Computed values

1. reaction Al(CH3CH(CH2)CH3)2(Me-amd)* → Al(CH3CH(CH2)CH3)2* + Me-amd* on Al-terminated RuAl(100), Me-amd: N,N'-dimethylacetamidinate: harmonic transition-state theory on optB88-vdW//rev-vdW-DF2 (remark: the same calculation in rev-vdW-DF2 missed its lab check on barriers; no saddle was found on the path) decadic logarithm of the forward rate coefficient in s⁻¹ at 200 °C 13.0, decadic logarithm of the forward rate coefficient in s⁻¹ at 300 °C 13.1, decadic logarithm of the forward rate coefficient in s⁻¹ at 400 °C 13.1, log10(k_rev/s⁻¹) at 300 °C, per site at unit coverages 10.9, log10 of the fraction of gas-phase collisions with the surface that lead to reaction at 300 °C 0.0
2. gas-phase insertion Si(CH3)3(N(CH3)2) + SiCl2 → CH3N(CH3)Si(CH3)2SiCl2CH3: ωB97M-V//ωB97X-D3(BJ) Eckart transmission coefficient for the highest-energy transition state at 100 °C 1.1, Eckart transmission coefficient for the highest-energy transition state at 200 °C 1, Eckart transmission coefficient for the highest-energy transition state at 300 °C 1, Eckart transmission coefficient for the highest-energy transition state at 400 °C 1
3. InGaZnO4 [P2/m], S on O's site, with its cations ordered, on the O site with 2 Ga + 2 Zn neighbours at a mean 2.03 Å, net spin 0 μB at charge +2 and 1 μB at charge +1, in a metastable form at charge +2: DD-r²SCAN (remark: one charge is never the lowest (negative U); a lower electronic state was found; from an extrapolated curve; such values missed their lab check) Franck–Condon energy EFC in final charge state +1, from the ground-state geometry of initial charge state +2 3.41 eV
4. half-reaction [Sb(OH)6]⁻(aq) + 2 H⁺(aq) + 2 e⁻ → [Sb(OH)4]⁻(aq) + 2 H2O: r²SCAN-D4/SMD//B3LYP-D4 with no outer waters (remark: the same calculation in ωB97M-V/SMD missed its lab check; the method's mean absolute error on like measurements is 0.26 V) standard electrode potential vs SHE 0.25 V